DFT results

r2SCAN+rVV10 and r2SCAN predicts that ZnIn2TeS3 [No. 1] (remark: signs depend on the cell's orientation) has a d21 of -0.8 pC/N, a d22 of -1.1 pC/N, a d23 of 1.4 pC/N, a d24 of 4.5 pC/N, a d25 of 7.6 pC/N and a d26 of -1.2 pC/N.
DFT (r2SCAN) predicts that YIn(PO4)2 [No. 119] (remark: signs depend on the cell's orientation) has a d15 of 2.8 pC/N and a d31 of 0.2 pC/N.
r2SCAN and HSE06 gives Y3ReO7 [C2221] (remark: signs depend on the cell's orientation) a d14 of -0.4 pC/N, a d25 of 0.5 pC/N and a d36 of 0.9 pC/N.
DFT (r2SCAN) predicts that ZnAl2S4 [No. 121] (remark: signs depend on the cell's orientation) has a d14 of -3.3 pC/N and a d36 of -3.1 pC/N.
r2SCAN+U and HSE06 predicts that MgVSiO5 [No. 1] (remark: signs depend on the cell's orientation) has a d21 of 0.1 pC/N, a d22 of 2.7 pC/N, a d23 of -1.9 pC/N, a d24 of 1.1 pC/N, a d25 of 0.3 pC/N and a d26 of 7.5 pC/N.
r2SCAN+rVV10 and r2SCAN gives ordered Cd0.5Zn0.5Te [No. 160] (remark: signs depend on the cell's orientation) a d15 of -1.5 pC/N, a d22 of 0.3 pC/N, a d31 of -0.3 pC/N and a d33 of 0.5 pC/N.
DFT (r2SCAN) predicts that GaAl3N4 [Pm] (remark: signs depend on the cell's orientation) has a d31 of 0.0 pC/N, a d32 of -0.1 pC/N, a d33 of 0.1 pC/N and a d35 of -2.8 pC/N.
DFT (r2SCAN) predicts that Ca4Hf4O11 [No. 6] (remark: signs depend on the cell's orientation) has a d31 of -1.0 pC/N, a d32 of -0.1 pC/N, a d33 of -1.3 pC/N and a d35 of -3.9 pC/N.
r2SCAN+rVV10 and r2SCAN predicts that Ag2HgGeSe2S2 [No. 5] (remark: signs depend on the cell's orientation) has a d34 of -21.4 pC/N and a d36 of 23.9 pC/N.
r2SCAN+rVV10 and r2SCAN predicts that AgZn2GaTe4 [No. 121] (remark: signs depend on the cell's orientation) has a d14 of 0.6 pC/N and a d36 of 2.5 pC/N.
DFT (r2SCAN) gives CaTi2SnO6 [No. 38] (remark: signs depend on the cell's orientation) a d15 of -21.5 pC/N, a d24 of -32.5 pC/N, a d31 of 4.6 pC/N, a d32 of 0.1 pC/N and a d33 of -21.9 pC/N.
r2SCAN+rVV10 and r2SCAN predicts that ordered Mg0.5Cd0.5GeAs2 [No. 82] (remark: signs depend on the cell's orientation) has a d14 of 2.0 pC/N, a d15 of 0.8 pC/N, a d31 of 1.1 pC/N and a d36 of -0.3 pC/N.
DFT (r2SCAN) gives CsGa3 [No. 119] (remark: signs depend on the cell's orientation) a d15 of 6.6 pC/N and a d31 of 0.0 pC/N.
DFT (r2SCAN) predicts that orthorhombic Bi2SiO5 [No. 36] (remark: signs depend on the cell's orientation) has a d15 of -5.7 pC/N, a d24 of 43.9 pC/N, a d31 of 9.1 pC/N, a d32 of 12.2 pC/N and a d33 of 19.2 pC/N.
DFT (r2SCAN) predicts that NiSi3P4 [No. 121] (remark: signs depend on the cell's orientation) has a d14 of -6.6 pC/N and a d36 of -7.3 pC/N.
DFT (r2SCAN) gives Cu3VSeS3 [No. 160] (remark: signs depend on the cell's orientation) a d15 of -2.7 pC/N, a d22 of -2.3 pC/N, a d31 of -1.3 pC/N and a d33 of 2.3 pC/N.
r2SCAN+U and HSE06 gives LuFe2O4 [No. 6] (remark: signs depend on the cell's orientation) a d11 of -24.2 pC/N, a d12 of 20.5 pC/N, a d13 of -8.5 pC/N, a d15 of -4.9 pC/N, a d24 of 0.2 pC/N and a d26 of 9.3 pC/N.
r2SCAN+U and HSE06 gives hexagonal MnScO3 (remark: signs depend on the cell's orientation) a d15 of 3.1 pC/N, a d31 of 0.5 pC/N and a d33 of -0.4 pC/N.
r2SCAN+rVV10 and r2SCAN predicts that Ga2TeS2 [No. 109] (remark: signs depend on the cell's orientation) has a d15 of -1.0 pC/N, a d31 of -1.7 pC/N and a d33 of 2.6 pC/N.
r2SCAN+U and HSE06 gives KCoO2 [No. 122] (remark: signs depend on the cell's orientation) a d14 of 10.2 pC/N and a d36 of 129 pC/N.
r2SCAN and PBEsol+U gives Zn2MnSe3 [No. 9] (remark: signs depend on the cell's orientation) a d31 of -0.3 pC/N, a d32 of -0.4 pC/N, a d33 of 0.7 pC/N and a d35 of 0.3 pC/N.
r2SCAN and HSE06 predicts that Sr2YCu2AlO7 [No. 46] (remark: signs depend on the cell's orientation) has a d15 of 3.3 pC/N, a d24 of 0.7 pC/N, a d31 of 2.7 pC/N, a d32 of -0.2 pC/N and a d33 of -2.8 pC/N.
DFT (r2SCAN) gives Ga3Al2P3S3 [No. 25] (remark: signs depend on the cell's orientation) a d15 of 3.2 pC/N, a d24 of 6.3 pC/N, a d31 of 0.3 pC/N, a d32 of 0.1 pC/N and a d33 of -0.4 pC/N.
r2SCAN+rVV10 and r2SCAN gives ordered YInSe0.5S1.5 [No. 156] (remark: signs depend on the cell's orientation) a d15 of -6.7 pC/N, a d22 of -1.5 pC/N, a d31 of -2.1 pC/N and a d33 of -11.6 pC/N.
r2SCAN+U and HSE06 predicts that Ca2AlVO5 [No. 8] (remark: signs depend on the cell's orientation) has a d11 of -0.4 pC/N, a d12 of -2.5 pC/N, a d13 of 1.5 pC/N, a d15 of -2.9 pC/N, a d24 of 3.7 pC/N and a d26 of -3.6 pC/N.
r2SCAN+rVV10 and r2SCAN predicts that AgAlTeSe [No. 9] (remark: signs depend on the cell's orientation) has a d31 of -0.8 pC/N, a d32 of 0.9 pC/N, a d33 of 0.0 pC/N and a d35 of 1.4 pC/N.
r2SCAN+U and HSE06 predicts that TaMoO4 [No. 109] (remark: signs depend on the cell's orientation) has a d15 of 7.5 pC/N, a d31 of 4.5 pC/N and a d33 of -14.8 pC/N.
r2SCAN+U and HSE06 predicts that Ni2VO3(PO4) [No. 8] (remark: signs depend on the cell's orientation) has a d31 of -1.7 pC/N, a d32 of -2.7 pC/N, a d33 of 4.2 pC/N and a d35 of 2.0 pC/N.
DFT (r2SCAN) gives ordered W0.5Mo0.5O3 [No. 38] (remark: signs depend on the cell's orientation) a d15 of -7.6 pC/N, a d24 of -10.9 pC/N, a d31 of 1.3 pC/N, a d32 of -1.5 pC/N and a d33 of -2.0 pC/N.
r2SCAN+rVV10 and r2SCAN gives ZnIn2Te2Se2 [No. 1] (remark: signs depend on the cell's orientation) a d21 of -0.8 pC/N, a d22 of 0.7 pC/N, a d23 of 0.1 pC/N, a d24 of 2.1 pC/N, a d25 of 5.7 pC/N and a d26 of -0.8 pC/N.
r2SCAN and HSE06 predicts that ZnMnCr4Se8 [No. 216] (remark: signs depend on the cell's orientation) has a d14 of 0.8 pC/N.
r2SCAN+U gives SrYCoO4 [No. 107] (remark: signs depend on the cell's orientation) a d15 of 6.2 pC/N, a d31 of 1.3 pC/N and a d33 of -2.5 pC/N.